Computed values

Calculations on the reaction NiCp2(g) + 3 SiH2I2(g) → NiSi2(s) + CpH(g) + 5/2 C2H4(g) + SiI2(g) + 2 I2(g) with RPBE//rev-vdW-DF2 (remark: this method missed its lab check, putting depositions too far uphill) yield a reaction free energy at 200 °C with each gas at 1 bar of 0.06 eV, a reaction free energy at 300 °C with each gas at 1 bar of -0.28 eV and a reaction free energy at 400 °C with each gas at 1 bar of -0.62 eV. Calculations on the surface dissociation step AlCl₂* + * → AlCl* + Cl* on Al/Ru-terminated RuAl(110) with r2SCAN+rVV10//rev-vdW-DF2 (remark: the same calculation in rev-vdW-DF2 missed its lab check; the slab's lower magnetic state isn't used) yield an energy barrier for the surface reaction from the adsorbed initial state of 0.12 eV. Calculations on an H atom (neighbours Zn at 1.65 Å (which has 3 O), Zn at 1.69 Å (3 O); nearest O at 2.43 and 2.76 Å) at an O vacancy holding one H (charge -1; as H on metal; the missing O was bonded to 2 In and 2 Zn; nearest metals In at 2.0 Å, Zn at 2.0 Å, In at 2.1 Å, Zn at 2.3 Å and Ga at 3.4 Å) in amorphous indium gallium zinc oxide with an atomic ratio of In:Ga:Zn = 2:1:2 with LAK on r2SCAN geometries (remark: such values missed their lab check, which had only other elements; a learned potential made the glass; it may ionize in a larger cell; metals trap two of the electrons, and in HSE06 such forms are almost never as stable as charge +1) yield a ²H quadrupole coupling constant C_Q of 0.073 MHz and an electric field gradient asymmetry parameter of 0.24. With HSE06 ΔSCF on r2SCAN+rVV10 geometries, we obtain for a W atom (bonded to 6 C) of intact adsorbed W(CO)6 on fluorinated monoclinic HfO₂(1̄11) surface (18.3 F/nm²) (coverage 0.76 per nm²) (remark: its lab check passed, but had no case like this; the surface is metastable, as it has a lower form; its calibration, in a metal, may not carry over; a bond of the surface opens; less sure for a transition metal in a compound) a W 4f7/2 BE (vs. E_vac of the adsorbate-free surface, one-point calibration to experiment) of 37.74 eV. With r2SCAN+rVV10, we obtain for t-ZrO₂:La (P42/nmc) with 6.25% La on the cation sublattice and 1.56% charge-compensating V_O on the O sublattice (clamped to the polar phase's (111) plane at -1% biaxial strain, in its own lowest orientation, one quasi-random Zr30La2O63 cell) (remark: this method missed its lab check) a film energy relative to the polar orthorhombic phase (Pca2_1) film of -7.9 meV per formula unit. With rev-vdW-DF2, we obtain for CH3CHI adsorbed on Rh(111) precovered with 3.0 CH2CHCH2 per nm² (1.01 nm² cell) (remark: the layer rearranges into a higher form than its reference, and a lower one may exist; an adsorbed state may be short-lived) a q_ads (Bader) of -0.01 e, a ΔΦ (after minus before adsorption) of -0.22 eV and an upper end of the adsorbate's harmonic vibrational spectrum of 2986 cm⁻¹. With LDA, we obtain for polar orthorhombic (Pca21) HfO2 with Sc on 12.5% of the cation sites and compensating vacancies on 3.12% of the O sites ((001) film at -2% biaxial strain, one quasi-random Hf28Sc4O62 cell, uniform polarization reversal with oxygen crossing the cation planes, through Pbcm) (remark: not checked against measurements; includes an atom's hop to another site) a barrier height for polarization switching of 156.0 meV per formula unit, a relative energy of the reversed state (initial state = 0, dopants not redistributed) of 6.4 meV per formula unit and a ferroelectric polarization Ps along c, half of the total reversal 2P_s of 72.0 μC/cm2. Calculations on vacancy-mediated migration of Re in tantalum disilicide [P6₂22, hexagonal] (on Ta's site, paired with a vacancy of Ta) with PBEsol on r2SCAN geometries (remark: not checked against measurements; an upper bound; activation energies built on it missed their lab check) yield an energy barrier for migration parallel to [001] of 5.82 eV, an Em (3D), upper bound of 6.00 eV and a highest transition-state energy among the impurity hops, referenced to the ground-state impurity–vacancy complex of 5.65 eV. With HSE06, we obtain for a C dangling bond (backed by three Si) with added OH near the interface of Al2O3 on 4H-SiC(0001) (1.1 Å into the 4H-SiC from interface 2, the C face, (000-1), of 4H-SiC against Al2O3) (remark: one site in one model; shallow levels aren't counted; a lower structure may be missing; the passivant also bonds to other atoms; the passivant doesn't stay bonded at the defect; the defect moves or rebonds away from this site; its depth differs with its charge) a trap charge state in equilibrium with EF at Ev of 4H-SiC of 1 e and a lowest-formation-energy charge state at the 4H-SiC conduction band minimum of 0.00 e. With HSE06 + one-dimensional multiphonon theory, we obtain for Bi_In in cubic indium phosphide [F4̄3m, cubic] (net spin 0 μB at charge +2 and 1 μB at charge +1) (remark: from an extrapolated curve; other routes probably dominate; such values missed their lab check badly, and real capture can be far faster) an electron capture cross-section σn at 300 K via direct multiphonon emission, defect charge q = +2 before capture of 2.9e-21 cm², an electron capture cross-section σn at 150 K via direct multiphonon emission, defect charge q = +2 before capture of 1.4e-23 cm², an electron capture cross-section σn at 450 K via direct multiphonon emission, defect charge q = +2 before capture of 1.2e-19 cm², a nonradiative electron capture coefficient at 300 K, direct multiphonon emission, for a center initially in charge state +2 of 1.2e-13 cm³/s and an activation energy of the electron capture cross-section near 300 K, charge state +2 of 0.24 eV. With r2SCAN, we obtain for a recoiling Al atom in aluminum antimonide [F4̄3m, cubic] (bonded to 4 Sb, 144-atom cell at 0 K, kicked about 3° off [100], 53° from pointing at a bonded neighbour, on a line that passes 2.0 Å from the Sb atom 4.7 Å ahead, one trajectory after a recoil of 14.3 eV) (remark: not checked against measurements) a maximum potential energy along the trajectory relative to the perfect crystal of 11.73 eV. Calculations on a near-interfacial H_i defect in a heterostructure of HfO₂/SiO₂ on Si₀.₇₅Ge₀.₂₅(001) epitaxially strained to Si (0.0 Å into the Si0.75Ge0.25 from interface 1, the upper (001) face of Si0.75Ge0.25 against SiO2, bonded to 1 Ge + 1 Si at charge +1, bonded to 1 Si at charge -1) with HISS (remark: one site in one model; shallow levels aren't counted) yield a q(EF = E_VBM), Si₀.₇₅Ge₀.₂₅ of 1 e and a thermodynamically stable charge state at EF = E_CBM in Si₀.₇₅Ge₀.₂₅ of -1 e. With a mean-field microkinetic model on rev-vdW-DF2 (worse than guessing on published processes), we obtain for thermal ALD of HfSi on Si-terminated HfSi(210) (axes b < c < a) from HfCpCl3, then Si2H6 (doses: 10 Pa for 2 s then 100 Pa for 10 s, with 5 s purges) (remark: this model missed its lab check; the model has no sink for the precursor's carbon, so any that stays limits growth; no growth of HfSi, with solid SiC favoured; that may be false, as this functional puts deposition too far uphill) a net Hf gain per ALD cycle at a substrate temperature of 400 °C of 0.00 atoms/nm² and a net Si gain per ALD cycle at a substrate temperature of 400 °C of 0.00 atoms/nm². With LAK on r2SCAN geometries, we obtain for a Zn atom (bonded to 4 O; 2.48 Å from the defect) at an O vacancy (charge +2; the missing O was bonded to 1 In and 3 Zn; nearest metals Zn at 2.3 Å, Zn at 2.3 Å, Zn at 2.5 Å, In at 2.5 Å and Zn at 3.1 Å) in amorphous In-Zn oxide (In:Zn = 1:3) (remark: such values missed their lab check; a learned potential made the glass; includes a lasting rearrangement of the glass) a C_Q(⁶⁷Zn) of 39.8 MHz. Calculations on vacancy-compensated Gd-doped Pca2₁ ZrO₂, Gd on 12.5% of cation sites and vacancies on 3.12% of O sites (clamped to the polar phase's (001) plane at -2% biaxial strain, in its own lowest orientation, one quasi-random Zr28Gd4O62 cell) with HSE06 on r2SCAN+rVV10 geometries (remark: not checked against measurements) yield a ΔE relative to the m-phase film of 12.2 meV per formula unit. With DD-PBE0 on HSE06 geometries, we obtain for the (Ga_Al + Hᵢ) complex in corundum (alumina) (charge 0, spin 1/2, about C3 symmetry, nucleus: Al with 6 O at 1.89 to 1.96 Å and 1 H at 1.96 Å, 1.96 Å from the atom with the most spin) (remark: this charge is never the stable one; the isotropic part lacks core polarization) an isotropic hyperfine parameter a for ²⁷Al of -26.6 MHz and an axial part b of the aluminum-27 hyperfine interaction (A∥ = A_iso + 2b) of 2.02 MHz. Calculations on Ta_Zr in monoclinic zirconia (net spin 0 μB at charge +1 and 1 μB at charge 0) with HISS (remark: such values missed their lab check) yield an E(q = +1, Req of q = 0) − E(q = +1, Req of q = +1) of 0.95 eV, a Huang–Rhys factor S for relaxation in charge state +1 from the geometry of charge state 0 of 14, an effective vibrational energy ħΩ of the charge +1 state along the +1/0 configuration coordinate of 64 meV, an E(q = 0, Req of q = +1) − E(q = 0, Req of q = 0) of 0.91 eV, a Huang–Rhys factor S for relaxation in charge state 0 from the geometry of charge state +1 of 14 and an effective vibrational energy ħΩ of the charge 0 state along the +1/0 configuration coordinate of 61 meV. With DD-PBE0 on HSE06 geometries, we obtain for Pd_Ga in zinc-blende gallium arsenide (charge -1, spin 1, about C3v symmetry, nucleus: As with 4 Ga at 2.44 to 2.45 Å, 6.25 Å from the atom with the most spin, mean of 3 alike) (remark: the ground state is unsure; sensitive to the k-mesh; rough, as it's sensitive to the k-mesh) a ⁷⁵As NQCC of -8.23 MHz. With r2SCAN+rVV10, we obtain for the etch step (*Si)2SiBr2 → the surface without it + SiBr2(g) (SiBr2 leaving; once the site has reacted with 1 HBr) on Si(100)-(2×1), with one H on each dimer atom (1.18 nm² cell) (remark: this method missed its lab check on desorption) a reaction energy E_rxn with the separated products as the final state of 3.39 eV. Calculations on the reaction Ga(C2H5)2* + F* → Ga vacancy + GaF(C2H5)2(g) at a top Ga atom (originally bonded to 5 F) on amorphous GaF3 (1.39 nm² cell) with ωB97M-V//r2SCAN+rVV10 (remark: not checked against measurements; a state may be metastable; one site of one small amorphous model) yield a desorption energy of the volatile etch product of 2.54 eV. With r2SCAN molecular dynamics, we obtain for the recoil ejection of SiCl from the surface of Cl-terminated Si₀.₅Ge₀.₅(100)-(2×1) (one Cl per dimer atom) (kick 25° from the outward normal at a random open azimuth to the group SiCl as a whole, which has 3 Si-Ge bonds to the surface and whose Si lies 2.03 Å below the highest atom, 1.22 nm² cell at 0 K, one trajectory after a recoil of 7.851 eV) an atomic-sphere magnetic moment of the SiCl group at t = 12.3 fs of 0.00 μB, an atomic-sphere magnetic moment of the SiCl group at t = 26.2 fs of 0.00 μB, an atomic-sphere magnetic moment of the SiCl group at t = 43.06 fs of 0.00 μB, an atomic-sphere magnetic moment of the SiCl group at t = 63.68 fs of 0.08 μB, an atomic-sphere magnetic moment of the SiCl group at t = 86.32 fs of 0.04 μB and an atomic-sphere magnetic moment of the SiCl group at t = 109.57 fs of 0.13 μB. With optB86b-vdW, we obtain for WSe₂ (6L, AbA-BcB-AbA-BcB-CaC-AbA) (sites lettered from the bottom, anions in capitals) (remark: not checked against measurements) a computed electronic band gap of 1.0 eV. Calculations on F trapped at a vacancy of C in ditungsten carbide [P3̄1m, trigonal] (the lowest of the inequivalent C sites, F next to 6 W and 1 C) with RPBE on rescaled r2SCAN geometries (remark: not checked against measurements; includes the vacancy's move to another kind of site) yield an interstitial F–vacancy binding energy without zero-point correction (positive = attractive) of 0.08 eV and an energy released when the vacancy captures an interstitial F atom (positive if exothermic, with r²SCAN zero-point correction) of 0.06 eV. With r2SCAN molecular dynamics, we obtain for the recoil ejection of MoBr from the surface of initially clean Mo(110) with 4.8 Br atoms added per nm² (kick along the outward normal to the group MoBr as a whole with ligands that it shared with its neighbours, which has 10 Mo-Mo and 2 Br-Mo bonds to the surface and whose Mo lies 2.13 Å below the highest atom, 0.84 nm² cell at 0 K) (remark: this method missed its lab check on differences between elements' cohesive energies; the threshold for a recoil of one of its atoms alone could be quite different) a threshold recoil energy Eth of 9.38 eV and a threshold recoil energy divided by the unrelaxed removal energy of 1.11. Calculations on niobium trialuminide [I4/mmm, tetragonal] (D022 structure, under a constant hydrostatic tension of 2 GPa, in tension along [001], other stresses relaxed, stress and strain counted from the hydrostatic state) with RPBE (remark: past the first instability in r2SCAN) yield a true tensile stress σ at ε = 17.5% of 24.7 GPa, a true tensile stress σ at ε = 20% of 25.6 GPa, a true tensile stress σ at ε = 22.5% of 26.0 GPa, a true tensile stress σ at ε = 25% of 25.9 GPa, a true tensile stress σ at ε = 27.5% of 25.5 GPa and a true tensile stress σ at ε = 30% of 24.8 GPa. Calculations on Mo on In's site next to interstitial F in bixbyite In2O3 [Ia-3] (charge 0, spin 1, on the In site with 6 O at a mean 2.19 Å, about C1 symmetry, nucleus: In with 6 O at 2.13 to 2.25 Å, 3.34 Å from the atom with the most spin) with HSE06 yield a quadrupolar coupling constant CQ of ¹¹⁵In of 153 MHz, an asymmetry parameter η of 0.36, a net unpaired spin inside the atomic Voronoi polyhedron of 0.011 electrons, a PAW-sphere s spin population of the atom of 0.009 electrons and a Np↑ − Np↓ in the atom's PAW sphere of 0.004 electrons. With HSE06 on r2SCAN geometries, we obtain for S-doped 4H-SiC (P6₃mc, 1.3×10²¹ cm⁻³, 2.78% of Si sites substituted) (periodic array of neutral dopants, site beside 4 C (hexagonal), at the undoped r2SCAN lattice, site symmetry m, no spin-orbit coupling) (remark: not checked against measurements; another form is close in energy, and other methods may prefer it; other states lie between the host-like edges) a computed doped-minus-undoped band gap difference using the host-like band edges of -0.024 eV and a computed occupied–unoccupied gap of the doped cell on the sampled k-grid of 1.522 eV. Calculations on polar Pca2₁ Hf₀.₅Zr₀.₅O₂ with cation-site fractions of 3.12% Ge and 3.12% Ce (stress-free, one quasi-random Hf15Zr15GeCeO64 cell, single domain, axis 1 the long one and 3 along the polarization as counted from fluorite) with PBEsol (remark: not checked against measurements) yield a stiffness coefficient C11 of 348 GPa, a stiffness coefficient C22 of 377 GPa, a stiffness coefficient C33 of 371 GPa, a stiffness coefficient C23 of 130 GPa, a stiffness coefficient C13 of 110 GPa and a stiffness coefficient C12 of 139 GPa. With r2SCAN+rVV10, we obtain for Cd-doped wurtzite ZnS with Cd on 4.17% of cation sites (stress-free, one quasi-random Zn46Cd2S48 cell, uniform polarization reversal through the layered hexagonal structure) a mean anion–cation relative displacement of 1.574 angstrom and an average dynamical charge per anion along the switching path of -1.98 e. With optB88-vdW//rev-vdW-DF2, we obtain for CH2CH2OH adsorbed on Ir(111) precovered with 3.1 acac per nm² (1.61 nm² cell, acac: acetylacetonate) (remark: the same calculation in rev-vdW-DF2 missed its lab check on clean surfaces; the layer rearranges into a lower form than its reference; the layer has a lower arrangement that the search missed; the search may have missed a lower arrangement of the layer) an E_f [CH₄(g)/H₂O(g)/H₂(g) reference] of 1.87 eV. Calculations on the (Hf_Al + Si_Al) complex in wurtzite aluminum nitride (in its lowest form at each charge) with r2SCAN (remark: not checked against measurements) yield a relaxation volume ΔV_rel of the 0 charge state of 8.0 Å³, a slope of the defect formation energy versus biaxial strain in the (001) plane (tensile positive) for charge state 0 of -138 meV/%, a dE_f/dε for uniaxial stress ∥ [100] (ε > 0 in tension, q = 0, min. over orientations) of -74 meV/% and a maximum ∂E_form/∂ε over orientations, uniaxial tension along [100] with lateral relaxation, charge state 0 of -18 meV/%. With r2SCAN, we obtain for Ru substituting for Al at the coincidence interface of Al₃Sc(111) with N-terminated TiN(111) (most stable site, one solute atom per 0.87 nm², matched at 1:4 surface cells, rotated by 0°, TiN strained by -3.4% and -3.4%) (remark: an idealized interface, with no sites tried inside the TiN) a d_min(Ru-Al) at the Ru solute of 2.73 angstrom, a d_min(Ru-Sc) at the Ru solute of 2.74 angstrom, a Bader charge of solute Ru of -2.45 e and a ruthenium solute atomic volume from Voronoi analysis of 15.9 Å³.